First-principles data

ωB97M-V//ωB97X-D3(BJ) gives the gas-phase dissociation AlCpCl2⁺ → AlCl2 + Cp⁺ (remark: not checked against measurements) an energy of dissociation at 0 K of 2.93 eV.
ωB97M-V//ωB97X-D3(BJ) predicts that gas-phase cleavage of Zn(SH)2⁺ into Zn(SH) and SH with charge retention on SH (remark: not checked against measurements) has an energy of dissociation at 0 K of 4.32 eV.
ωB97M-V//ωB97X-D3(BJ) predicts that the gas-phase dissociation SiMeEt⁺ → SiMe + C2H5⁺ (remark: not checked against measurements) has an energy of dissociation at 0 K of 3.40 eV.
ωB97M-V//ωB97X-D3(BJ) gives the gas-phase dissociation CuCp(PMe3)⁺ → CuCp + PMe3⁺ (remark: not checked against measurements) an energy of dissociation at 0 K of 3.10 eV.
ωB97M-V//ωB97X-D3(BJ) gives gas-phase bond cleavage in SiHClBrI⁻ yielding SiHClBr + I⁻ (remark: not checked against measurements) an energy of dissociation at 0 K of 1.23 eV.
ωB97M-V//ωB97X-D3(BJ) gives the gas-phase dissociation SiH(NMe2)2⁺ → Si(NMe2)2 + H⁺ (remark: not checked against measurements) an energy of dissociation at 0 K of 9.86 eV.
ωB97M-V//ωB97X-D3(BJ) gives the gas-phase dissociation AsO2Br⁻ → AsOBr⁻ + O (remark: not checked against measurements) an energy of dissociation at 0 K of 3.98 eV.
ωB97M-V//ωB97X-D3(BJ) gives gas-phase bond cleavage in ZrO(OH)2⁻ yielding Zr(OH)2 + O⁻ (remark: not checked against measurements; a ground state's spin is unsure) an energy of dissociation at 0 K of 7.05 eV.
ωB97M-V//ωB97X-D3(BJ) gives the gas-phase dissociation SnCl2(OtBu)⁻ → SnCl2⁻ + OtBu (remark: not checked against measurements) an energy of dissociation at 0 K of 3.58 eV.
ωB97M-V//ωB97X-D3(BJ) predicts that the gas-phase dissociation CHI⁺ → CH⁺ + I (remark: not checked against measurements) has an energy of dissociation at 0 K of 4.64 eV.
ωB97M-V//ωB97X-D3(BJ) gives Cl loss from gas-phase SnOCl2⁺ to give rearranged SnOCl⁺ (remark: not checked against measurements) an energy of dissociation at 0 K of 1.59 eV.
ωB97M-V//ωB97X-D3(BJ) predicts that the gas-phase dissociation GeH(OMe)2⁻ → Ge(OMe)2⁻ + H (remark: not checked against measurements) has an energy of dissociation at 0 K of 2.97 eV.
ωB97M-V//ωB97X-D3(BJ) predicts that gas-phase cleavage of Si(NCO)4⁺ into Si(NCO)3 and NCO with charge retention on NCO (remark: not checked against measurements) has an energy of dissociation at 0 K of 6.17 eV.
ωB97M-V//ωB97X-D3(BJ) gives the gas-phase dissociation c-C4F6⁻ → C4F5⁻ (SMILES F[C]1C(F)=C(F)C1(F)F) + F (parent molecule: hexafluorocyclobutene) (remark: not checked against measurements) an energy of dissociation at 0 K of 3.49 eV.
ωB97M-V//ωB97X-D3(BJ) predicts that gas-phase cleavage of Ta(CF3)F4⁺ into TaF4 and CF3 with charge retention on CF3 (remark: not checked against measurements) has an energy of dissociation at 0 K of 1.81 eV.
ωB97M-V//ωB97X-D3(BJ) gives the gas-phase dissociation SiMe(NC4H8)⁺ → SiMe⁺ + NC4H8 (ligand: pyrrolidino) (remark: not checked against measurements) an energy of dissociation at 0 K of 3.33 eV.
ωB97M-V//ωB97X-D3(BJ) predicts that the gas-phase dissociation TeMeCl⁺ → TeMe + Cl⁺ (remark: not checked against measurements) has an energy of dissociation at 0 K of 7.27 eV.
ωB97M-V//ωB97X-D3(BJ) gives the gas-phase dissociation GeF4(PMe3)⁺ (in loosely held pieces) → GeF4⁺ + PMe3 (remark: not checked against measurements) an energy of dissociation at 0 K of 7.06 eV.
ωB97M-V//ωB97X-D3(BJ) predicts that the gas-phase fragmentation of NH2I⁺ to H⁺ and neutral NHI (remark: not checked against measurements) has an energy of dissociation at 0 K of 8.61 eV.
ωB97M-V//ωB97X-D3(BJ) gives the gas-phase dissociation Cu(OH)(dmap)⁺ → Cu(OH)⁺ + dmap (dmap: 1-dimethylamino-2-propoxo) (remark: not checked against measurements; a ground state's spin is unsure; the ion is at best metastable) an energy of dissociation at 0 K of 4.21 eV.
ωB97M-V//ωB97X-D3(BJ) gives gas-phase cleavage of AsO2(OH)⁺ into AsO2 and OH with charge retention on OH (remark: not checked against measurements) an energy of dissociation at 0 K of 4.61 eV.
ωB97M-V//ωB97X-D3(BJ) predicts that the gas-phase dissociation ZnH(tBu)⁺ → ZnH⁺ + tBu (remark: not checked against measurements) has an energy of dissociation at 0 K of 2.36 eV.
ωB97M-V//ωB97X-D3(BJ) predicts that gas-phase cleavage of GeF2(NH2)2⁺ into GeF2(NH2) and NH2 with charge retention on NH2 (remark: not checked against measurements) has an energy of dissociation at 0 K of 4.97 eV.
ωB97M-V//ωB97X-D3(BJ) gives gas-phase cleavage of the parent ion CHF2CF2CHF2⁺ into the fragment ion CHF2CF2CF2⁺ and atomic H (parent molecule: 1,1,2,2,3,3-hexafluoropropane) (remark: not checked against measurements) an energy of dissociation at 0 K of 1.68 eV.
ωB97M-V//ωB97X-D3(BJ) gives the gas-phase dissociation Ga(OAc)3⁻ (rearranged) → Ga(OAc)2⁻ (rearranged) + OAc (remark: not checked against measurements) an energy of dissociation at 0 K of 2.74 eV.
ωB97M-V//ωB97X-D3(BJ) predicts that gas-phase cleavage of the parent ion MgClI⁺ into the fragment ion MgCl⁺ and atomic I (remark: not checked against measurements) has an energy of dissociation at 0 K of 1.39 eV.
ωB97M-V//ωB97X-D3(BJ) predicts that the gas-phase dissociation AlH3(NCMe)⁺ → AlH2(NCMe) + H⁺ (NCMe: acetonitrile) (remark: not checked against measurements) has an energy of dissociation at 0 K of 8.37 eV.
ωB97M-V//ωB97X-D3(BJ) gives gas-phase fragmentation of the AlH(OSiH3)⁻ anion to AlH⁻ and neutral SiH3O (remark: not checked against measurements) an energy of dissociation at 0 K of 5.48 eV.
ωB97M-V//ωB97X-D3(BJ) gives the gas-phase dissociation MoO(acac)⁻ → Mo(acac) + O⁻ (acac: acetylacetonato) (remark: not checked against measurements; spin-contaminated; a ground state's spin is unsure) an energy of dissociation at 0 K of 6.64 eV.
ωB97M-V//ωB97X-D3(BJ) gives the gas-phase dissociation HfCp2Me⁻ → HfCp2 + CH3⁻ (remark: not checked against measurements; a ground state's spin is unsure; more diffuse functions might bind the anion more) an energy of dissociation at 0 K of 3.34 eV.
ωB97M-V//ωB97X-D3(BJ) predicts that the gas-phase dissociation PdCp⁻ (rearranged) → Pd + Cp⁻ (remark: not checked against measurements) has an energy of dissociation at 0 K of 1.15 eV.
ωB97M-V//ωB97X-D3(BJ) gives gas-phase cleavage of Ni(PF3)2⁺ into Ni(PF3) and PF3 with charge retention on PF3 (remark: not checked against measurements; the double hybrid and the other functionals disagree) an energy of dissociation at 0 K of 5.75 eV.